[r2SCAN] monoclinic NiIrGe2 [P21/m, #11]: reflectance (450 nm) = 48 %, reflectance (550 nm) = 47 %, reflectance (633 nm) = 49 %, reflectance (650 nm) = 49 %
[r2SCAN] Ca2YInO [P4/mmm]: resistivity times mean free path along worst axis = 523 ×10⁻¹⁶ Ω m²
[r2SCAN] rhombohedral V2Fe3Ru3 [R3m, #160]: log moment slope with log volume = 1.41, hydrostatic bulk modulus = 228 GPa
[HSE06] orthorhombic RbSr2IrO5 [Immm, #71]: calculated band gap = 1.36 eV
[r2SCAN+U] monoclinic Ag3Ni3PtO8 [C2/m, #12]: states at Fermi level with spin-orbit coupling = 0.25 per eV per atom
[r2SCAN] Au7GaBi2 [P-4m2]: absorption of a small sphere in water (400 to 700 nm) = 15 μm²/μm³, absorption of a small sphere in water (700 to 1350 nm) = 2.8 μm²/μm³
[r2SCAN+rVV10] tetragonal Ba4BiTe2Br [I4/mmm, #139]: mean Bader basin volume (Ba) = 30.6 Å³, mean Bader basin volume (Bi) = 62.1 Å³, mean Bader basin volume (Te) = 56.6 Å³, mean Bader basin volume (Br) = 44.4 Å³
[r2SCAN] tetragonal Sr2RuRhSi2 [P-4m2, #115]: field gradient Vzz (Sr) = -2.89 ×10²¹ V/m², field gradient's asymmetry (Sr) = 0.21, quadrupole coupling size (Sr) = 21.3 MHz, highest NQR line (Sr) = 3.53 MHz, field gradient Vzz (Ru) = 4.62 ×10²¹ V/m², field gradient's asymmetry (Ru) = 0.00
[r2SCAN+U] rhombohedral InUCl6 [R-3, #148]: field gradient Vzz (In) = 0.21 ×10²¹ V/m², field gradient's asymmetry (In) = 0.05, quadrupole coupling size (In) = 3.99 MHz, highest NQR line (In) = 0.664 MHz, field gradient Vzz (Cl) = 6.04 ×10²¹ V/m², field gradient's asymmetry (Cl) = 0.35
[HSE06] trigonal FrRbAg2Te2 [P-3m1, #164]: calculated band gap = 1.30 eV
[r2SCAN] orthorhombic CsReO4 [Pnma, #62]: r2SCAN gap without the coupling = 4.94 eV
[HSE06] K2TlBO3 [Pmmn]: calculated least direct gap = 3.49 eV, calculated band gap with spin-orbit coupling = 3.34 eV, calculated least direct gap with spin-orbit coupling = 3.34 eV
[r2SCAN] tetragonal LaMgZnGa2 [I-4m2, #119]: absorption of a small sphere in water (400 to 700 nm) = 14 μm²/μm³, absorption of a small sphere in water (700 to 1350 nm) = 5.1 μm²/μm³
[r2SCAN] monoclinic Tl3CrNp2S6 [C2/m, #12]: hole mass (along a) = 1.7 m_e, hole mass (along b) = 6.9 m_e
[r2SCAN] monoclinic Y2MgZr3N6 [C2/m, #12]: formation energy = -1.83 eV per atom
[r2SCAN+rVV10 shifted to the HSE06 gap] triclinic C14H14CuN8O12 [P-1, #2]: refractive index at long wavelengths = 1.80, electronic permittivity = 3.23, refractive index at 589 nm = 1.85, birefringence at long wavelengths = 0.481, birefringence at 589 nm = 0.551, Abbe number = 20
[r2SCAN+rVV10] (NH4)2SnF6 [P-3m1]: mean Bader charge (N) = -1.14 e, mean Bader charge (H) = 0.51 e, mean Bader charge (Sn) = 2.82 e, mean Bader charge (F) = -0.77 e
[r2SCAN] monoclinic Ca2PaP3 [C2/m, #12]: electron effective mass = 0.75 electron masses
[r2SCAN] tetragonal LaNbMnGe2 [I-4m2, #119]: colour CIELAB (L*) = 75, colour CIELAB (a*) = -2, colour CIELAB (b*) = 5, colour CIELAB (C*) = 5
[r2SCAN] tetragonal Ti4PdAl5 [P4/mmm, #123]: nearest neighbours (Pd–Al) = 2.64 Å, nearest neighbours (Ti–Al) = 2.81 Å, nearest neighbours (Al–Al) = 2.85 Å
[r2SCAN] rhombohedral AgTcF6 [R-3, #148]: site moments (Ag) = -0.20 μB, site moments (Tc) = 1.30 μB, site moments (F) = 0.04 μB
[r2SCAN] Zr4Nb2Ga3N3 [C2/c]: electrons per atom (filled shells, Ga 4p) = 2.2, band centre from the Fermi level (filled shells, Ga 4p) = -2.85 eV, electrons per atom (filled shells, N 2p) = 4.0, band centre from the Fermi level (filled shells, N 2p) = -5.80 eV
[r2SCAN+U] rhombohedral BaFe3(CO3)4 [R3, #146]: nearest neighbours (C–O) = 1.27 Å, nearest neighbours (Fe–O) = 2.07 Å, nearest neighbours (Ba–O) = 2.61 Å
[r2SCAN] orthorhombic YIr2Ge4 [Pnma, #62]: electrons per atom (filled shells, Ge 4p) = 2.6, band centre from the Fermi level (filled shells, Ge 4p) = -4.10 eV